DFT results

At the r²SCAN level, Ni₆MgGe₆ (space group P6/mmm) shows an absorption of a small sphere in water (400 to 700 nm) of 15 μm²/μm³ and an absorption of a small sphere in water (700 to 1350 nm) of 4.9 μm²/μm³.
According to r²SCAN, NbHfO₄ (space group P2₁/c) has a largest spin moment within a sphere of 0.46 μB and a best other order less best altermagnet of -19 meV per magnetic atom.
At the r²SCAN level, Sn₂MgLa₆S₁₄ (space group P3) shows a bulk modulus of 59 GPa.
At the r2SCAN+rVV10 level, PtCoTe₄ (space group P2/m) (remark: metallic, and in good metals electrons carry most of the heat) shows a bulk over shear modulus of 1.79, a longitudinal sound speed of 3.32 km/s, a transverse sound speed of 1.88 km/s, a mean sound speed of 2.09 km/s, a Debye temperature of 216 K and a minimum lattice thermal conductivity of 0.48 W/(m K).
At the r²SCAN level, In₄Ir₂Sc₃ (space group P6̄) shows a hydrostatic bulk modulus of 92.0 GPa.
At the r2SCAN+rVV10 level, Bi₂LiCs₅ (space group P6₃/mmc) shows a volume of 51.9 Å³/atom.
According to HSE06, Mn₂K₃O₈ (space group R3̄m) has a calculated band gap of 0.18 eV.
According to r²SCAN, MoLi₆N₄ (space group P4₂/nmc) has an elastic constant (C11) of 194 GPa, an elastic constant (C12) of 51.5 GPa, an elastic constant (C13) of 36.6 GPa, an elastic constant (C33) of 168 GPa, an elastic constant (C44) of 69.5 GPa and an elastic constant (C66) of 81.2 GPa.
At the r2SCAN+rVV10 level, Co3Bi2Se2 (space group C2/m) shows a magnetic moment of 0.00 μB/atom.
At the r²SCAN level, ThCr2Si2-type TlCo2Se2 (space group I4/mmm) shows an electron effective mass of 1.10 m_e.
At the r²SCAN level, InY₂LaO (space group P4/mmm) (remark: metallic, and in good metals electrons carry most of the heat) shows an electronic thermal conductivity by Wiedemann Franz at 300 K (PBEsol) of 28 W/(m K), a bulk over shear modulus of 1.85, a longitudinal sound speed of 4.62 km/s, a transverse sound speed of 2.59 km/s, a mean sound speed of 2.88 km/s, a Debye temperature of 300 K and a minimum lattice thermal conductivity of 0.67 W/(m K).
According to r²SCAN, In₃Co₂Ti₃ (space group P6̄2m) has an electrons per atom (filled shells, In 5p) of 2.4 and a band centre from the Fermi level (filled shells, In 5p) of -3.20 eV.
At the r²SCAN level, Sn₃GaSr (space group C2/m) shows a field gradient Vzz (Sr) of 1.77 ×10²¹ V/m², a field gradient's asymmetry (Sr) of 0.77, a quadrupole coupling size (Sr) of 13.0 MHz, a highest NQR line (Sr) of 2.06 MHz, a field gradient Vzz (Ga) of -4.07 ×10²¹ V/m² and a field gradient's asymmetry (Ga) of 0.20.
According to r2SCAN with spin–orbit coupling, Sb2TeS2 (space group R3m) has a valence spin splitting of 89 meV, a conduction spin splitting of 390 meV and a conduction spin splitting coefficient α of 3.5 eV Å.
According to r2SCAN+rVV10 shifted to the HSE06 gap, C₁₃H₁₅O₄P (space group P2₁) has a refractive index at long wavelengths of 1.78, an electronic permittivity of 3.17, a refractive index at 589 nm of 1.84, a birefringence at long wavelengths of 0.378, a birefringence at 589 nm of 0.448 and a Abbe number of 17.
At the r²SCAN level, FeY₆Si₂S₁₄ (space group P3) shows a shear modulus of 29.4 GPa, a Young's modulus of 77.7 GPa, a Poisson ratio of 0.32, a density of 3.82 g/cm³, a hydrostatic bulk modulus of 70.4 GPa and a universal anisotropy index of 0.86.